Relaxed structures from a DFT study of these cases:
- an O vacancy with added 2 H near the interface of amorphous HfO2 on amorphous Al2O3
- an O vacancy near the interface of amorphous HfO2 on amorphous Al2O3

They can include metastable forms and reference structures, such as a clean host or a free molecule. Learned potentials proposed many of the starting structures, and made any amorphous part.

A periodic cell (Al52H2Hf40O157), relaxed in r2SCAN:
251
Lattice="11 0 0 0 11 0 0 0 23.3476" pbc="T T T"
Al 3.306 7.178 0.018
O 0.761 4.53 0.152
Hf 0.049 6.568 0.252
Hf 1.196 9.516 0.338
Hf 4.703 2.317 0.444
O 2.427 0.18 0.532
O 9.68 3.09 0.514
O 3.76 5.469 0.522
O 7.111 7.271 0.64
Hf 8.177 1.851 0.813
Hf 4.516 10.005 0.972
Hf 8.062 8.962 1.098
O 1.745 7.618 1.168
O 10.042 8.232 1.156
O 4.423 7.843 1.322
O 8.597 10.988 1.467
O 7.484 4.986 1.595
O 0.998 1.95 1.68
Hf 5.364 5.836 1.84
O 6.308 9.842 1.817
O 4.406 1.168 2.011
O 5.069 3.772 1.95
O 10.191 5.649 2.017
Hf 0.074 3.779 2.15
O 0.876 9.871 2.349
O 7.058 1.771 2.602
O 3.435 9.942 2.653
Hf 2.35 0.732 2.76
O 1.649 4.421 3.034
Hf 2.896 8.002 3.07
Hf 10.663 8.345 3.147
O 8.436 9.045 3.175
Hf 8.432 5.264 3.344
O 3.906 6.286 3.313
Hf 7.363 10.905 3.393
O 9.541 3.479 3.528
O 6.585 6.463 3.496
Hf 5.281 2.629 3.65
O 1.176 7.187 3.698
O 3.476 1.826 4.138
O 9.42 6.965 4.173
O 7.076 3.957 4.337
O 1.258 0.845 4.442
O 8.975 0.558 4.465
O 4.496 4.226 4.589
Hf 2.601 5.158 4.598
Hf 7.459 7.935 4.729
O 6.362 9.743 4.758
Hf 8.384 2.498 5.035
O 3.206 8.504 4.963
O 10.764 9.149 4.983
O 6.459 1.52 5.094
Hf 10.767 0.099 5.477
O 1.903 3.499 5.549
Hf 5.705 5.55 5.598
O 7.75 6.031 5.715
O 5.768 7.574 5.88
O 4.168 0.217 6.034
O 1.307 6.03 6.039
Hf 2.643 1.615 6.112
O 10.036 5.06 6.103
Hf 10.514 7.165 6.079
Hf 4.616 9.243 6.057
O 10.285 2.076 6.175
O 8.579 8.578 6.229
O 3.804 5.866 6.439
O 1.398 0.005 6.833
O 4.343 2.773 6.939
O 8.089 3.15 6.901
Hf 0.629 4.105 6.98
Hf 5.631 1.192 7.146
O 0.905 8.18 7.308
O 7.716 0.786 7.427
Hf 8.404 5.096 7.45
O 9.882 10.601 7.413
O 6.274 4.987 7.465
Hf 7.898 9.802 7.578
Hf 2.543 6.924 7.658
O 5.858 10.098 7.714
O 1.595 2.433 7.819
O 9.581 6.896 7.852
O 3.679 8.675 7.874
Hf 9.396 1.754 8.05
Hf 0.631 9.902 8.347
O 10.057 3.779 8.404
O 1.506 5.28 8.385
O 3.762 0.737 8.575
Hf 4.907 4.012 8.59
O 5.911 2.224 8.898
O 10.985 0.807 9.348
O 4.094 5.875 9.256
O 8.35 9.211 9.377
O 8.354 5.456 9.51
Hf 4.258 9.957 9.456
Hf 2.162 1.619 9.589
O 3.23 3.456 9.718
O 2.075 10.307 9.753
O 8.821 2.143 9.948
O 2.184 7.259 9.911
Hf 9.375 7.307 9.863
O 10.948 8.642 9.906
O 5.767 8.458 10.027
Hf 2.198 5.175 10.271
Hf 9.553 4.019 10.409
O 0.768 3.762 10.53
O 5.834 4.04 10.479
O 5.822 10.986 10.485
Hf 4.519 7.11 10.827
Hf 5.486 1.985 10.887
O 10.447 5.984 11
Hf 7.208 9.606 11.08
O 3.623 1.358 11.17
O 3.594 8.918 11.223
Hf 10.191 0.82 11.269
Hf 1.486 8.836 11.32
O 8.308 7.809 11.505
O 1.213 1.446 11.599
O 8.307 0.183 11.785
H 7.984 4.34 11.841
O 10.057 2.753 12.047
O 3.186 5.946 11.987
O 6.043 6.375 12.038
O 10.996 10.097 12.098
Al 0.805 3.161 12.215
Al 6.177 4.552 12.153
O 6.626 2.063 12.594
H 4.797 3.556 12.563
Al 2.724 1.206 12.708
Al 10.732 6.206 12.738
O 1.077 7.412 12.814
Al 7.387 7.221 12.943
O 6.762 9.037 12.992
O 0.643 4.744 13.099
Al 8.179 1.333 13.288
O 2.133 10.495 13.254
O 2.172 2.864 13.365
O 9.035 6.116 13.459
O 4.299 0.664 13.572
O 9.888 0.785 13.648
Al 2.74 6.611 13.608
O 6.667 4.593 13.914
Al 0.356 10.676 13.87
O 3.531 8.205 13.994
Al 5.662 1.621 14.079
Al 8.389 4.551 14.188
Al 3.613 10.045 14.24
O 8.671 2.823 14.286
O 7.033 0.502 14.476
O 4.391 5.864 14.465
Al 6.824 9.744 14.623
Al 1.526 4.09 14.665
O 6.774 7.255 14.743
Al 10.251 2.12 14.941
O 0.86 1.188 14.96
Al 4.895 7.533 15.006
Al 5.378 4.589 15.119
O 1.96 5.842 15.06
O 10.798 9.643 15.197
O 5.19 9.492 15.287
O 5.263 2.772 15.396
O 10.836 3.83 15.372
O 8.194 9.206 15.613
O 3.151 10.879 15.757
O 8.445 5.206 15.884
Al 8.18 7.363 15.928
Al 2.223 1.373 16.038
O 2.43 3.221 15.979
O 9.963 7.099 16.178
O 9.623 1.219 16.319
Al 9.307 10.423 16.363
Al 10.27 5.209 16.477
Al 0.057 8.467 16.487
O 4.275 7.328 16.668
Al 2.321 6.288 16.794
O 5.846 4.898 16.878
Al 4.349 10.328 17.008
O 1.628 7.947 17.132
Al 5.531 2.378 17.172
O 5.37 0.699 17.449
O 7.264 2.867 17.387
Al 7.609 4.681 17.374
O 0.757 5.543 17.358
O 7.333 7.192 17.497
Al 8.524 1.664 17.587
O 10.347 9.699 17.628
O 8.02 10.989 17.626
O 2.529 1.571 17.744
Al 2.564 3.406 17.774
Al 5.579 7.62 17.811
O 3.203 5.184 17.902
O 9.641 4.414 17.991
O 5.486 9.327 18.02
O 2.944 10.095 18.18
O 4.43 3.17 18.411
Al 4.906 4.981 18.46
Al 2.113 8.678 18.675
Al 6.795 10.323 18.669
O 1.197 3.548 18.945
Al 0.198 5.042 19.029
O 9.154 2.075 19.15
O 7.633 5.159 19.092
Al 2.693 0.526 19.246
O 5.312 6.586 19.176
Al 10.693 10.392 19.233
Al 7.988 7.035 19.284
O 0.858 0.657 19.531
O 9.7 6.978 19.528
O 7.59 8.92 19.496
Al 8.847 3.873 19.609
O 0.693 9.016 19.681
O 3.068 7.939 19.928
O 1.11 6.285 19.962
O 6.702 0.467 20.107
Al 1.006 2.318 20.203
O 2.759 2.003 20.296
O 5.363 4.452 20.276
Al 3.982 3.227 20.4
O 9.458 10.794 20.399
Al 8.275 1.298 20.541
Al 0.003 7.592 20.467
O 3.791 10.663 20.524
O 10.3 4.254 20.561
Al 2.689 6.334 20.775
O 7.857 3.072 20.873
Al 5.725 6.115 20.99
O 7.249 7.028 21.005
O 2.983 4.554 21.115
Al 3.98 8.911 21.14
Al 7.237 8.77 21.21
Al 5.284 0.338 21.268
O 5.075 2.27 21.431
O 5.653 9.409 21.571
Al 6.398 3.514 21.652
O 4.321 6.99 21.713
O 0.49 2.427 21.914
Al 9.546 10.643 22.148
O 0.078 8.121 22.18
O 8.483 1.031 22.313
Al 10.388 3.888 22.362
O 6.4 5.127 22.416
O 1.939 6.369 22.422
O 8.385 9.329 22.443
O 9.445 5.561 22.726
O 3.112 8.986 22.773
Al 2.51 4.586 22.897
O 0.083 10.977 22.896
O 5.176 0.424 23.045
O 2.834 2.823 23.229
Al 1.358 1.57 23.288
O 6.635 2.751 23.302
Al 7.783 5.752 23.344

A periodic cell (Al52H2Hf40O157), relaxed in r2SCAN:
251
Lattice="11 0 0 0 11 0 0 0 23.3476" pbc="T T T"
Al 3.352 7.134 0.006
O 0.771 4.497 0.161
Hf 0.077 6.536 0.259
Hf 1.218 9.474 0.316
Hf 4.716 2.288 0.438
O 2.441 0.148 0.515
O 9.68 3.074 0.513
O 3.792 5.431 0.53
O 7.113 7.244 0.635
Hf 8.174 1.835 0.773
Hf 4.531 9.973 0.953
Hf 8.074 8.927 1.053
O 1.75 7.592 1.206
O 10.053 8.205 1.156
O 4.44 7.8 1.335
O 8.6 10.978 1.461
O 7.499 4.988 1.576
O 0.997 1.922 1.665
Hf 5.401 5.82 1.839
O 6.33 9.805 1.782
O 4.417 1.134 2.006
O 5.09 3.749 1.963
O 10.214 5.627 2.029
Hf 0.077 3.746 2.147
O 0.89 9.873 2.337
O 7.068 1.759 2.618
O 3.449 9.91 2.642
Hf 2.346 0.696 2.728
O 1.664 4.405 3.031
Hf 2.916 7.986 3.091
Hf 10.678 8.361 3.139
O 8.471 9.043 3.157
Hf 8.467 5.289 3.323
Hf 7.403 10.884 3.331
O 3.941 6.284 3.364
O 9.552 3.492 3.542
O 6.617 6.476 3.489
Hf 5.29 2.61 3.66
O 1.184 7.195 3.767
O 3.472 1.804 4.119
O 9.46 6.992 4.186
O 7.087 3.991 4.322
O 1.232 0.862 4.403
O 8.945 0.573 4.502
O 4.507 4.218 4.59
Hf 2.61 5.119 4.583
Hf 7.504 7.971 4.742
O 6.331 9.767 4.678
O 3.248 8.522 4.989
O 10.781 9.172 4.993
Hf 8.38 2.528 5.053
O 6.44 1.615 5.211
Hf 10.748 0.135 5.478
Hf 5.787 5.575 5.513
O 1.853 3.522 5.566
O 7.81 6.052 5.683
O 5.764 7.58 5.848
Hf 2.602 1.623 6.045
Hf 4.677 9.316 6.028
O 1.455 6.075 6.107
Hf 10.67 7.203 6.064
O 4.159 0.28 6.165
O 10.317 2.1 6.196
O 10.157 5.142 6.153
O 8.52 8.707 6.239
O 3.908 5.679 6.62
O 1.414 0.042 6.796
O 4.269 2.801 6.843
O 8.175 3.237 6.89
Hf 0.689 4.158 7.092
Hf 5.647 1.33 7.262
O 6.341 5.034 7.411
O 1.004 8.22 7.356
O 9.906 10.682 7.424
Hf 8.463 5.172 7.465
O 7.718 0.922 7.619
Hf 7.931 9.923 7.632
Hf 2.655 6.966 7.707
O 5.891 10.192 7.689
O 9.62 7.001 7.803
O 1.693 2.459 7.86
O 3.759 8.713 7.889
Hf 9.457 1.864 8.104
Hf 4.679 4.23 8.217
Hf 0.662 9.999 8.354
O 10.08 3.882 8.476
O 1.673 5.303 8.47
O 4.028 0.977 8.804
O 5.955 2.726 8.878
O 4.133 5.996 9.271
O 0.02 0.873 9.387
O 8.398 9.297 9.402
Hf 4.336 10.076 9.43
O 8.312 5.597 9.523
Hf 2.157 1.749 9.713
O 2.151 10.445 9.69
O 3.523 3.514 9.802
Hf 9.449 7.397 9.799
O 0.048 8.708 9.874
O 8.908 2.21 10.018
O 5.812 8.568 9.99
O 2.311 7.303 10.162
O 5.888 0.097 10.439
O 1.143 3.514 10.437
Hf 2.292 5.178 10.387
Hf 9.373 4.148 10.588
O 10.683 5.971 10.655
Hf 5.327 2.083 10.751
Hf 4.498 7.335 10.807
Hf 7.229 9.661 11.127
O 3.652 9.135 11.231
Hf 10.142 0.954 11.316
O 3.569 1.429 11.343
O 5.508 4.15 11.406
H 6.532 4.141 11.408
Hf 1.506 9.006 11.352
H 7.759 3.88 11.458
O 8.425 7.876 11.486
O 1.18 1.393 11.738
O 8.235 0.288 11.761
O 10.892 10.125 12.037
O 10.226 2.908 12.08
O 3.522 5.878 12.095
Al 0.962 3.198 12.176
O 5.956 6.776 12.203
Al 10.819 6.123 12.417
O 6.275 1.901 12.632
O 1.172 4.987 12.621
O 0.975 7.475 12.715
Al 2.621 1.159 12.844
Al 5.23 5.282 12.793
O 9.318 5.295 12.765
Al 7.551 7.395 12.986
O 6.771 9.129 13.046
O 2.031 10.332 13.191
Al 7.951 1.26 13.304
O 2.25 2.92 13.399
Al 2.389 6.525 13.458
O 9.784 0.775 13.585
O 4.034 0.65 13.829
O 6.553 4.558 13.85
Al 0.229 10.633 13.816
Al 8.311 4.482 13.998
O 3.32 8.028 13.976
Al 5.51 1.485 14.181
O 8.535 2.747 14.184
Al 3.418 9.925 14.301
O 4.473 5.611 14.44
O 6.906 0.427 14.567
O 0.861 1.161 14.806
Al 10.18 2.114 14.795
Al 1.651 3.975 14.766
Al 6.677 9.65 14.752
O 1.987 5.734 15.031
O 10.875 3.824 15.118
Al 4.584 7.401 15.065
O 4.949 9.498 15.223
O 10.71 9.642 15.177
Al 5.543 4.472 15.298
O 5.274 2.698 15.503
Al 8.157 7.285 15.625
O 6.262 7.383 15.564
O 8.454 5.077 15.714
O 8.109 9.198 15.684
O 2.873 10.627 15.855
O 2.415 3.06 16.042
O 9.992 7.021 16.015
Al 2.115 1.213 16.074
O 9.634 1.244 16.253
Al 10.26 5.186 16.333
Al 9.25 10.42 16.348
Al 10.979 8.426 16.451
O 3.965 7.172 16.697
Al 2.318 6.243 16.826
O 5.88 4.956 16.958
Al 4.282 10.151 16.989
O 1.506 7.879 17.158
Al 5.568 2.233 17.27
O 0.739 5.435 17.286
O 7.245 2.877 17.441
Al 7.708 4.891 17.421
Al 5.746 7.374 17.431
O 5.327 0.536 17.48
Al 8.548 1.709 17.545
O 7.632 6.875 17.482
O 8.007 0.04 17.604
O 10.305 9.678 17.604
O 2.488 1.443 17.77
Al 2.556 3.283 17.824
O 5.571 9.113 17.781
O 9.569 4.438 17.908
O 3.162 5.058 17.951
O 2.991 9.979 18.266
O 4.437 3.071 18.428
Al 4.884 4.931 18.485
Al 6.738 10.248 18.529
Al 2.091 8.581 18.671
O 1.121 3.469 18.913
Al 0.158 5.01 18.979
O 5.4 6.568 19.038
O 9.201 2.035 19.13
O 7.64 5.102 19.231
Al 10.669 10.324 19.214
Al 2.676 0.434 19.283
Al 8.033 6.993 19.279
O 7.6 8.885 19.403
O 0.842 0.574 19.567
Al 8.813 3.803 19.604
O 9.74 6.903 19.553
O 0.675 8.96 19.676
O 1.119 6.204 19.95
O 3.038 7.868 19.954
O 6.679 0.378 20.062
Al 0.961 2.257 20.186
O 2.726 1.961 20.282
O 5.298 4.439 20.266
Al 3.954 3.178 20.407
O 9.439 10.738 20.384
Al 8.254 1.22 20.479
O 10.27 4.198 20.546
Al 0.034 7.53 20.476
O 3.773 10.618 20.571
O 7.803 2.96 20.821
Al 2.695 6.264 20.772
Al 5.781 6.112 20.886
O 7.282 7.055 21.004
O 2.952 4.49 21.139
Al 3.995 8.845 21.121
Al 7.257 8.797 21.125
Al 5.291 0.286 21.256
O 5.063 2.235 21.43
Al 6.386 3.489 21.611
O 5.662 9.374 21.56
O 4.358 6.937 21.685
O 0.487 2.395 21.915
Al 9.559 10.626 22.128
O 0.122 8.085 22.191
O 8.488 1.006 22.29
Al 10.399 3.862 22.344
O 6.452 5.107 22.338
O 1.966 6.336 22.439
O 8.393 9.311 22.418
O 9.474 5.545 22.728
O 3.14 8.934 22.782
Al 2.523 4.547 22.912
O 0.095 10.939 22.89
O 5.208 0.397 23.044
O 2.842 2.786 23.248
Al 1.365 1.537 23.271
O 6.635 2.751 23.291
Al 7.793 5.741 23.297

A periodic cell (Al52H2Hf40O157, charge +4), relaxed in r2SCAN:
251
Lattice="11 0 0 0 11 0 0 0 23.3476" pbc="T T T"
Al 3.33 7.146 0.007
O 0.764 4.48 0.126
Hf 0.078 6.518 0.227
Hf 1.22 9.449 0.307
Hf 4.697 2.248 0.432
O 9.681 3.07 0.499
O 3.785 5.432 0.526
O 2.458 0.114 0.58
O 7.122 7.227 0.641
Hf 8.182 1.83 0.8
Hf 4.521 9.982 1.015
O 10.09 8.204 1.139
Hf 8.091 8.907 1.062
O 1.81 7.579 1.161
O 4.422 7.822 1.339
O 7.502 4.941 1.547
O 8.606 10.968 1.484
O 0.963 1.866 1.655
Hf 5.403 5.774 1.784
O 6.341 9.792 1.777
O 5.088 3.717 1.942
O 4.444 1.091 2.02
O 10.212 5.606 2.005
Hf 0.059 3.693 2.083
O 0.954 9.796 2.354
Hf 2.33 0.654 2.734
O 7.107 1.772 2.67
O 1.731 4.342 2.827
O 3.522 9.886 2.831
Hf 2.918 7.954 3.037
Hf 10.699 8.283 3.124
O 8.464 9.003 3.148
Hf 8.48 5.244 3.258
O 3.975 6.28 3.338
Hf 7.413 10.867 3.302
O 9.558 3.456 3.518
O 6.639 6.43 3.48
Hf 5.262 2.574 3.641
O 1.225 7.107 3.587
O 3.423 1.814 4.083
O 9.425 6.939 4.169
O 1.213 0.803 4.412
O 7.111 4.013 4.359
Hf 2.565 5.066 4.385
O 8.919 0.527 4.514
O 4.496 4.196 4.528
Hf 7.453 7.94 4.688
O 6.337 9.751 4.675
Hf 8.37 2.503 5.021
O 10.78 9.11 4.955
O 6.413 1.615 5.227
O 3.114 8.222 5.239
Hf 10.722 0.065 5.449
O 1.805 3.489 5.435
Hf 5.763 5.547 5.453
O 1.275 6.04 5.813
O 7.767 6.126 5.803
O 5.695 7.567 5.764
O 4.132 0.264 6.04
Hf 2.56 1.611 6.006
Hf 4.675 9.34 5.952
Hf 10.333 7.207 6.112
O 10.259 2.044 6.153
O 10.019 5.13 6.212
O 8.562 8.641 6.201
O 3.862 5.623 6.548
O 1.364 0.031 6.83
O 4.235 2.78 6.781
O 8.132 3.166 6.916
Hf 0.69 4.214 6.92
Hf 2.572 7.179 7.01
Hf 5.599 1.315 7.198
O 0.787 8.199 7.286
O 6.256 4.989 7.393
O 9.843 10.64 7.419
Hf 8.337 5.105 7.502
Hf 7.883 9.84 7.599
O 5.835 10.105 7.588
O 7.643 0.833 7.668
O 1.671 2.535 7.794
O 3.646 8.748 7.828
O 9.442 6.953 7.942
Hf 9.41 1.772 8.029
Hf 4.558 4.249 8.134
O 1.635 5.527 8.236
O 10.185 3.778 8.355
Hf 0.603 9.953 8.351
O 3.887 0.889 8.606
O 5.832 2.725 8.892
O 10.988 0.87 9.351
O 4.149 5.934 9.399
O 8.361 9.226 9.399
Hf 4.263 10.047 9.356
Hf 2.191 1.738 9.579
O 8.398 5.386 9.643
O 3.328 3.581 9.711
O 2.092 10.414 9.687
Hf 9.399 7.379 9.91
O 10.992 8.668 9.931
O 8.873 2.247 9.975
O 5.756 8.561 9.995
Hf 2.202 5.357 10.096
O 5.93 0.092 10.276
Hf 9.784 4.046 10.274
O 0.952 3.755 10.429
O 2.26 7.353 10.393
Hf 5.538 2.015 10.769
Hf 4.393 7.35 10.816
O 10.594 6.001 10.927
Hf 7.209 9.718 11.031
H 4.271 4.024 11.066
O 3.693 1.422 11.168
O 3.651 9.23 11.222
Hf 10.195 0.958 11.287
Hf 1.542 9.062 11.373
O 1.266 1.49 11.593
O 5.061 3.917 11.642
O 8.314 7.841 11.605
O 8.3 0.277 11.741
O 10.189 2.964 12.036
O 5.875 6.681 12.115
O 10.953 10.195 12.072
Al 0.981 3.232 12.165
O 3.435 5.9 12.188
O 6.509 1.995 12.595
Al 10.941 6.188 12.621
Al 2.771 1.194 12.698
Al 5.131 5.25 12.812
O 1.068 7.521 12.879
Al 7.169 7.528 12.91
O 0.964 4.843 13.004
O 6.692 9.257 12.977
O 2.121 10.442 13.198
Al 8.102 1.319 13.285
O 2.315 2.874 13.347
O 9.355 5.935 13.549
O 4.263 0.633 13.627
O 9.871 0.855 13.584
Al 2.547 6.691 13.578
O 6.602 4.606 13.826
Al 0.325 10.711 13.846
O 3.534 8.145 13.988
Al 5.636 1.58 14.115
O 8.627 2.805 14.231
Al 8.295 4.482 14.225
Al 3.589 10.011 14.25
H 9.575 6.434 14.39
O 7.032 0.54 14.549
O 4.574 5.737 14.485
Al 1.636 4.07 14.661
O 6.829 7.308 14.69
Al 6.785 9.815 14.676
O 0.876 1.196 14.887
Al 10.255 2.134 14.885
Al 4.878 7.529 15.037
O 2.072 5.825 15.078
O 10.875 3.845 15.242
O 10.768 9.667 15.162
Al 5.553 4.522 15.309
O 5.164 9.446 15.286
O 5.307 2.754 15.436
O 8.165 9.261 15.634
O 3.096 10.798 15.767
O 8.416 5.13 15.866
Al 2.207 1.324 16.039
O 2.438 3.174 15.988
O 9.925 7.084 15.968
Al 8.136 7.484 15.989
O 9.639 1.248 16.291
Al 10.265 5.109 16.441
Al 0.061 8.458 16.427
Al 9.324 10.451 16.372
O 4.305 7.254 16.671
Al 2.311 6.252 16.829
O 5.914 4.899 16.984
Al 4.317 10.287 17.04
O 1.619 7.921 17.104
Al 5.552 2.31 17.232
O 0.705 5.545 17.329
O 5.38 0.634 17.417
O 7.271 2.835 17.421
Al 7.684 4.642 17.448
O 7.344 7.164 17.516
Al 8.567 1.668 17.607
O 10.345 9.646 17.598
O 8.063 10.991 17.649
O 2.541 1.516 17.737
Al 2.578 3.347 17.792
O 9.591 4.349 17.939
O 3.202 5.14 17.911
Al 5.579 7.578 17.855
O 5.503 9.288 18.012
O 2.937 10.049 18.196
O 4.436 3.125 18.418
Al 4.904 4.936 18.516
Al 2.1 8.633 18.678
Al 6.823 10.285 18.669
O 1.166 3.522 18.9
Al 0.191 5.04 19.029
O 9.186 2.057 19.179
O 7.668 5.138 19.155
O 5.32 6.547 19.211
Al 10.685 10.351 19.216
Al 2.678 0.485 19.26
Al 8.02 6.993 19.325
O 0.844 0.623 19.503
O 9.746 6.898 19.482
O 7.619 8.868 19.491
Al 8.853 3.832 19.652
O 0.681 8.98 19.668
O 1.143 6.257 19.941
O 3.078 7.904 19.922
O 6.712 0.435 20.102
Al 0.975 2.291 20.17
O 2.733 1.983 20.278
O 5.37 4.403 20.29
Al 3.974 3.179 20.425
O 9.458 10.754 20.389
O 10.322 4.24 20.543
Al 0.022 7.549 20.454
O 3.784 10.64 20.529
Al 8.285 1.257 20.55
Al 2.709 6.299 20.778
O 7.872 3.031 20.91
Al 5.739 6.081 21.007
O 7.279 6.994 21.045
O 2.993 4.518 21.122
Al 3.986 8.885 21.13
Al 7.253 8.747 21.207
Al 5.291 0.288 21.264
O 5.07 2.22 21.448
O 5.665 9.376 21.535
Al 6.394 3.47 21.66
O 4.332 6.958 21.72
O 0.476 2.382 21.892
Al 9.584 10.611 22.132
O 0.109 8.079 22.168
O 8.513 0.989 22.326
Al 10.405 3.849 22.334
O 6.391 5.085 22.431
O 1.953 6.324 22.427
O 8.418 9.296 22.434
O 9.471 5.537 22.705
O 3.128 8.958 22.769
Al 2.523 4.538 22.9
O 0.131 10.939 22.875
O 5.174 0.358 23.048
O 2.828 2.764 23.23
Al 1.354 1.503 23.259
O 6.628 2.697 23.313
Al 7.802 5.731 23.29
